Q: What does r²SCAN on HSE06 geometries give for a complex of a B dopant on a Si site and interstitial Na (B(Si)–Na(i)) in low quartz (SiO2) (charge +1, spin 1/2, about C1 symmetry, nucleus: Na with 6 O at 2.20 to 2.62 Å, part of the defect, 2.26 Å from the atom with the most spin) (remark: not fully relaxed)?
A: The quadrupole coupling eQVzz/h of ²³Na is -4.06 MHz and the net spin on the atom (in its Voronoi cell) is -0.002 electrons.

Task: estimate the DFT-HSE06 result for N on O's site next to Na on Mg's site in MgO [Fm-3m] (charge +1, spin 1/2, about Cs symmetry, nucleus: Na with 5 O at 2.20 to 2.23 Å and 1 N at 2.70 Å, part of the defect, 2.7 Å from the atom with the most spin) (remark: this charge is never the stable one).
Answer: quadrupole coupling eQVzz/h of ²³Na 5.71 MHz, field-gradient asymmetry η 0.22 and net spin on the atom (in its Voronoi cell) -0.001 electrons